Rb4AgH5 (rubidium silver hydride) in R-3m | PBEsol | mean electron effective mass 0.40 electron masses
Mg6Te5Se in C2/m | r2SCAN (remark: doubtful) | mean electron effective mass 0.24 electron masses